Computed values

With DFT (r2SCAN), we obtain for Nb2C (Pnnm) a ρλ figure of merit along the worst transport axis of 16.8 ×10⁻¹⁶ Ω m².
With DFT (r2SCAN), we obtain for orthorhombic zirconium silicide ZrSi₂ (Fddd) a ρλ figure of merit along the worst transport axis of 15.2 ×10⁻¹⁶ Ω m².
With DFT (r2SCAN), we obtain for La2Pt4SnSb3 (P-4m2) a ρλ figure of merit along the worst transport axis of 31.5 ×10⁻¹⁶ Ω m².
With DFT (r2SCAN), we obtain for tetragonal yttrium scandium zirconium antimonide YSc₂ZrSb₂ (I4mm) a ρλ figure of merit along the worst transport axis of 47.0 ×10⁻¹⁶ Ω m² and a spin polarization P of the electric current of 16 %.
Calculations on AcMg2In2 (I4/mmm) with DFT (r2SCAN) yield a ρλ figure of merit along the worst transport axis of 32.6 ×10⁻¹⁶ Ω m².
Calculations on Pd3Pt2Au4 (C2/m) with DFT (r2SCAN) yield a ρλ figure of merit along the worst transport axis of 12.9 ×10⁻¹⁶ Ω m².
Calculations on BiMnO3 (Cc) with r2SCAN+U yield a ρλ figure of merit along the worst transport axis of 142 ×10⁻¹⁶ Ω m² and a spin polarization P of the electric current of 100 %.
Calculations on tetragonal lanthanum platinum boride La₂Pt₅B (I4mm) with DFT (r2SCAN) yield a ρλ figure of merit along the worst transport axis of 59.0 ×10⁻¹⁶ Ω m².
Calculations on orthorhombic RuIBr₂ (Amm2) with r2SCAN+rVV10 yield a ρλ figure of merit along the worst transport axis of 187 ×10⁻¹⁶ Ω m².
With DFT (r2SCAN), we obtain for Zr5Rh2In4 (Pbam) a ρλ figure of merit along the worst transport axis of 176 ×10⁻¹⁶ Ω m².
Calculations on Sc3Au (Pnma) with DFT (r2SCAN) yield a ρλ figure of merit along the worst transport axis of 121 ×10⁻¹⁶ Ω m².
Calculations on hexagonal Hf₄GaC₂Bi (P-6m2) with DFT (r2SCAN) yield a ρλ figure of merit along the worst transport axis of 81.3 ×10⁻¹⁶ Ω m².
Calculations on BaMg11Pd (C2/m) with DFT (r2SCAN) yield a ρλ figure of merit along the worst transport axis of 18.7 ×10⁻¹⁶ Ω m².
Calculations on tetragonal AgGaAl₂ intermetallic (P4/mmm) with DFT (r2SCAN) yield a ρλ figure of merit along the worst transport axis of 10.2 ×10⁻¹⁶ Ω m².
Calculations on monoclinic silver bismuth cadmium oxide Ag₃BiCd₂O₆ (C2/m) with DFT (r2SCAN) yield a ρλ figure of merit along the worst transport axis of 635 ×10⁻¹⁶ Ω m².
With DFT (r2SCAN), we obtain for orthorhombic La₃Os intermetallic (Pnma) a ρλ figure of merit along the worst transport axis of 40.0 ×10⁻¹⁶ Ω m².
Calculations on orthorhombic VFe₂Ir₅ intermetallic (Fmm2) with DFT (r2SCAN) yield a ρλ figure of merit along the worst transport axis of 22.4 ×10⁻¹⁶ Ω m².
With DFT (r2SCAN), we obtain for tetragonal AgGa₈ intermetallic (I4/mmm) a ρλ figure of merit along the worst transport axis of 8.73 ×10⁻¹⁶ Ω m².
With r2SCAN+rVV10, we obtain for orthorhombic Ba₄AlBi₈ intermetallic (Pmm2) a ρλ figure of merit along the worst transport axis of 62.1 ×10⁻¹⁶ Ω m².
Calculations on tetragonal BaPt₃Ga₄ intermetallic (P4/mmm) with DFT (r2SCAN) yield a ρλ figure of merit along the worst transport axis of 29.0 ×10⁻¹⁶ Ω m².
With DFT (r2SCAN), we obtain for tetragonal RuCu₂Al₃ intermetallic (P4/mmm) a ρλ figure of merit along the worst transport axis of 24.1 ×10⁻¹⁶ Ω m².
Calculations on tetragonal Ag₅Al₄ intermetallic (I4/mmm) with DFT (r2SCAN) yield a ρλ figure of merit along the worst transport axis of 16.3 ×10⁻¹⁶ Ω m².
Calculations on tetragonal Hf₂Co₂Sn intermetallic (P4/mbm) with DFT (r2SCAN) yield a ρλ figure of merit along the worst transport axis of 66.6 ×10⁻¹⁶ Ω m².
Calculations on Co4ZnGe6 (I-42m) with DFT (r2SCAN) yield a ρλ figure of merit along the worst transport axis of 63.3 ×10⁻¹⁶ Ω m².
With DFT (r2SCAN), we obtain for hexagonal titanium copper silicide Ti₂Cu₃Si (P6₃/mmc) a ρλ figure of merit along the worst transport axis of 19.8 ×10⁻¹⁶ Ω m² and a spin polarization P of the electric current of -11 %.
With DFT (r2SCAN), we obtain for tetragonal GdCo₂B₂C (I4/mmm) a ρλ figure of merit along the worst transport axis of 34.4 ×10⁻¹⁶ Ω m².
With DFT (r2SCAN), we obtain for WCrRhIr (Pmmm) a ρλ figure of merit along the worst transport axis of 13.9 ×10⁻¹⁶ Ω m².
Calculations on hexagonal yttrium ruthenium boride YRu₃B₂ (P6/mmm) with DFT (r2SCAN) yield a ρλ figure of merit along the worst transport axis of 13.2 ×10⁻¹⁶ Ω m².
With DFT (r2SCAN), we obtain for tetragonal Ti₂TcGa intermetallic (P4/mmm) a ρλ figure of merit along the worst transport axis of 27.0 ×10⁻¹⁶ Ω m².
Calculations on Cu2NiS4 (Imma) with DFT (r2SCAN) yield a ρλ figure of merit along the worst transport axis of 23.7 ×10⁻¹⁶ Ω m².
Calculations on Mg2ZnGa3 (Cm) with DFT (r2SCAN) yield a ρλ figure of merit along the worst transport axis of 22.8 ×10⁻¹⁶ Ω m².
Calculations on orthorhombic CeCu₂Al₅ intermetallic (Immm) with DFT (r2SCAN) yield a ρλ figure of merit along the worst transport axis of 24.2 ×10⁻¹⁶ Ω m² and a spin polarization P of the electric current of -22 %.